Task: estimate the r²SCAN+rVV10 with HSE06 band edges result for a KBr(100) [Fm-3m]/Si(110) [Fd-3m] stack, fit 3.
Answer: valence offset (film less substrate) -2.23 eV and conduction offset (film less substrate) 2.17 eV

Q: What does r²SCAN+rVV10 with HSE06 band edges give for Fd-3m ZnRh2O4(111) on P63/mmc WSe2(0001)?
A: The valence offset (film less substrate) is -0.691 eV and the conduction offset (film less substrate) is 0.827 eV.

Q: What does r²SCAN+rVV10 with HSE06 band edges give for a ZnGeO3(0001) [R-3]/SnTe(111) [Fm-3m] stack?
A: The valence offset (film less substrate) is -3.74 eV and the conduction offset (film less substrate) is 0.468 eV.

Task: estimate the r²SCAN+rVV10 with HSE06 band edges result for a BiFeO3(11-20) [R3c]/GaAs(110) [F-43m] stack.
Answer: valence offset (film less substrate) -2.12 eV and conduction offset (film less substrate) -0.0448 eV

Task: estimate the r²SCAN+rVV10 with HSE06 band edges result for a TmNiSb(100) [F-43m]/CuScS2(11-20) [P3m1] stack (remark: 4f levels left out).
Answer: valence offset (film less substrate) 1.16 eV and conduction offset (film less substrate) -0.301 eV

Q: What does r²SCAN+rVV10 with HSE06 band edges give for a Cu3VS4(110) [P-43m]/ZrO2(001) [P42/nmc] stack, fit 3?
A: The valence offset (film less substrate) is 3.31 eV and the conduction offset (film less substrate) is -0.380 eV.

Q: What does r²SCAN+rVV10 with HSE06 band edges give for R-3m Sb2Te3(0001) on P63mc CdSe(10-10), fit 3?
A: The valence offset (film less substrate) is 0.802 eV and the conduction offset (film less substrate) is -0.444 eV.

Task: estimate the r²SCAN+rVV10 with HSE06 band edges result for a CdS(10-10) [P63mc]/Ge(111) [Fd-3m] stack.
Answer: valence offset (film less substrate) -2.07 eV and conduction offset (film less substrate) -0.546 eV
Experimentally, the interface of Ge with CdS has a valence band offset of 1.75 eV (Ge's edge is the higher, (10-10) face, no intralayer, Ge overlayer on CdS, photoemission) and a conduction band offset of 0 eV (in size, amorphous Ge on cleaved CdS, photoemission).

Q: What does r²SCAN+rVV10 with HSE06 band edges give for a Mg2Si(110) [Fm-3m]/RbNdO2(10-14) [R-3m] stack (remark: 4f levels left out)?
A: The valence offset (film less substrate) is 3.23 eV and the conduction offset (film less substrate) is -1.02 eV.

Task: estimate the r²SCAN+rVV10 with HSE06 band edges result for a GaBO3(10-14) [R-3c]/GeS(100) [Pnma] stack.
Answer: valence offset (film less substrate) -4.06 eV and conduction offset (film less substrate) 0.560 eV

Task: estimate the r²SCAN+rVV10 with HSE06 band edges result for a Ba3P2O8(0001) [R-3m]/BaTiO3(100) [Amm2] stack.
Answer: valence offset (film less substrate) -0.698 eV and conduction offset (film less substrate) 2.85 eV

Task: estimate the r²SCAN+rVV10 with HSE06 band edges result for a ZnS(111)A [F-43m]/CaF2(111) [Fm-3m] stack, fit 3.
Answer: valence offset (film less substrate) 4.45 eV and conduction offset (film less substrate) -1.64 eV